Within r2SCAN, SrGa₂P₂ (R-3m, #166) is found to have a m_n* parallel to the (001) plane of 0.26 m_0 and a m_e*[001] of 1.4 m_0.
SrNb2V2O11 (R-3m) was studied in r2SCAN, where its m_n* parallel to the (001) plane equals 0.90 m_0 and its m_e*[001] equals 2.7 m_0.
KAgTiF₆ (P312, #149) was studied in r2SCAN, where its m_n* parallel to the (001) plane equals 42 m_0.
Within r2SCAN+U, NiMnV4O12 (C2) is found to have an electron mass 17° off the [10−1] direction of 3.3 m_0, an electron mass 15° off the [101] direction of 9.0 m_0 and an effective mass of electrons along the crystallographic b axis of 10 m_0.
Within r2SCAN+rVV10, Ca₆As₂PCl₃ (C2/m, #12) is found to have a m_e* (4° from [100]) of 0.47 m_0, an effective mass of electrons along the crystallographic b axis of 0.48 m_0 and an effective electron mass at 4° to the ab-plane normal of 0.49 m_0.
LiCmO2 (P21/c) was studied in r2SCAN, where its effective mass of electrons along the crystallographic b axis equals 0.84 m_0, its effective electron mass at 4° to the ab-plane normal equals 0.96 m_0 and its m_e* (4° from [100]) equals 1.1 m_0.
CaLuAgS3 (C2/m) was studied in r2SCAN, where its effective mass of electrons along the crystallographic b axis equals 0.34 m_0, its m_e*[001] equals 0.34 m_0 and its conduction-band effective mass along the bc-plane normal equals 1.0 m_0.
C10H14O5 (P-1) was studied in r2SCAN+rVV10, where its m_e* (12° from [100]) equals 32 m_0.
Within r2SCAN+rVV10, SrLa₂Te₄ (I-42d, #122) is found to have a m_n* parallel to the (001) plane of 0.75 m_0 and a m_e*[001] of 0.45 m_0.
Cs₂Cu₂CdBr₆ (C2/m, #12) was studied in r2SCAN+rVV10, where its effective mass of electrons along the crystallographic b axis equals 0.21 m_0, its m_e* (17° from [100]) equals 0.27 m_0 and its effective electron mass at 17° to the ab-plane normal equals 0.29 m_0.
Sr₁₁Cd₆Sb₁₂ (C2/m, #12) was studied in r2SCAN+rVV10, where its electron effective mass along [100] equals 0.30 m_0, its effective mass of electrons along the crystallographic b axis equals 0.40 m_0 and its conduction-band effective mass normal to the (001) plane equals 5.2 m_0.
LiMoBr₆ (C2/m, #12) was studied in r2SCAN+U+rVV10, where its electron mass 6° off the [10−1] direction equals 0.46 m_0, its electron mass 5° off the [101] direction equals 2.1 m_0 and its effective mass of electrons along the crystallographic b axis equals 11 m_0.
Within r2SCAN, Cs₂RbYF₆ (P-1, #2) is found to have an electron mass 3° off the [10−1] direction of 0.46 m_0, an electron mass 5° off the [1−11] direction of 0.48 m_0 and an effective electron mass at 14° to the b* axis of 0.55 m_0.
Within r2SCAN, La₂MnZnAs₂O₂ (P-4m2, #115) is found to have a m_n* parallel to the (001) plane of 0.48 m_0 and a m_e*[001] of 50 m_0.
Within r2SCAN+rVV10, In₄IBr₃ (Cmmm, #65) is found to have an electron effective mass along [100] of 0.28 m_0, an effective mass of electrons along the crystallographic b axis of 0.29 m_0 and a m_e*[001] of 0.32 m_0.
Within r2SCAN+rVV10, Cd(HSO₄)₂ (P2₁/c, #14) is found to have a m_e* (11° from [100]) of 0.54 m_0, an effective electron mass at 11° to the ab-plane normal of 0.67 m_0 and an effective mass of electrons along the crystallographic b axis of 0.74 m_0.
KPbVO4 (Pnma) was studied in r2SCAN, where its m_e*[001] equals 2.9 m_0, its effective mass of electrons along the crystallographic b axis equals 5.7 m_0 and its electron effective mass along [100] equals 8.3 m_0.
Within r2SCAN+rVV10, Cs₃BaGe₂Cl₉ (P-3m1, #164) is found to have a m_n* parallel to the (001) plane of 0.57 m_0 and a m_e*[001] of 0.96 m_0.
C₁₃H₁₃ClN₂O (P-1, #2) was studied in r2SCAN+rVV10, where its electron effective mass m_e* (6° off the b-axis) equals 1.6 m_0, its electron effective mass at 11° from the normal to the bc plane equals 4.8 m_0 and its effective electron mass at 4° to the ab-plane normal equals 40 m_0.
Cs2SrU2S7 (I4/mmm) was studied in r2SCAN+rVV10, where its m_n* parallel to the (001) plane equals 4.9 m_0.
Within r2SCAN+rVV10, Rb₂CoCrS₄ (Fddd, #70) is found to have an electron effective mass along [100] of 2.8 m_0, an effective mass of electrons along the crystallographic b axis of 5.6 m_0 and a m_e*[001] of 14 m_0.
Within r2SCAN+rVV10, C₁₂H₁₄I₂N₂O₈ (P-1, #2) is found to have a m_e* (10° from [100]) of 2.2 m_0, an effective electron mass at 13° to the ab-plane normal of 3.7 m_0 and an effective electron mass at 4° to the b* axis of 16 m_0.
Within r2SCAN+rVV10, BaCa3S4 (P63/mmc) is found to have a m_n* parallel to the (001) plane of 0.62 m_0 and a m_e*[001] of 0.50 m_0.
Within r2SCAN+rVV10, RbKB₂Br₈ (R-3, #148) is found to have a m_n* parallel to the (001) plane of 1.4 m_0 and a m_e*[001] of 1.7 m_0.